r²SCAN run on YZr5P6 (space group C2/m, no. 12) finished: atomic volume = 19 Å^3/atom
r²SCAN run on V3CoRu2 (space group P4/mmm, no. 123) finished: Co magnetic moment = 1.58 μB, Ru magnetic moment = -0.06 μB
r²SCAN run on Ti3Ni2Rh (space group P2/m) finished: average imaginary part of the interband relative permittivity (800–2500 nm) = 42
HSE run on SrCuN (space group C2/c) finished: calculated minimum vertical gap between the valence and conduction bands = 1.37 eV, calculated fundamental gap including spin–orbit effects = 1.36 eV
r²SCAN run on YZn10Ga2 (space group Fmmm, no. 69) finished: occupation n_4d per Y atom = 2.9, occupied Y 4d band center relative to the Fermi level = -2.42 eV, occupation n_3d per Zn atom = 10, occupied Zn 3d band center relative to the Fermi level = -8.01 eV, occupation n_4s per Ga atom = 1.3, occupied Ga 4s band center relative to the Fermi level = -7.29 eV
r²SCAN run on SrSeO4 (space group P2_1/c, no. 14) finished: m*_DOS (electrons) = 0.55 m₀, conduction-band effective DOS at room temperature = 1e+19 per cm³, ΔE to next CB = 1.16 eV, effective hole mass = 9.1 m₀, m*_DOS,h = 12 m₀, effective density of states in the valence band at room temperature = 1e+21 per cm³
r2SCAN+rVV10 run on SrI2·6H2O (space group P321, no. 150) finished: electron effective mass = 0.39 m₀
r²SCAN run on YGaGe (space group I4_1md, no. 109) finished: density of states at the Fermi energy = 0.25 per eV per atom
HSE run on Rb2Cr2TiTe6 (space group C2/m, no. 12) finished: calculated electronic band gap = 0.5 eV
r²SCAN run on KAgPb2 (space group Cmcm) finished: principal component of the electric field gradient at the potassium site = -0.96 ×10²¹ V/m², K quadrupolar asymmetry parameter ηQ = 0.46, unsigned quadrupole coupling constant (QCC) of K = 1.39 MHz, highest-frequency K NQR line = 0.721 MHz, principal component of the electric field gradient at the silver site = 7.45 ×10²¹ V/m², Ag quadrupolar asymmetry parameter ηQ = 0.43
r²SCAN run on Ca2PtZn5 (space group Cmcm, no. 63) finished: density of states at the Fermi energy = 0.43 per eV per atom
r²SCAN run on Ce3Y2ThN6 (space group C2/m, no. 12) finished: magnitude of the Ce spin magnetic moment with spin-orbit coupling = 0.62 μB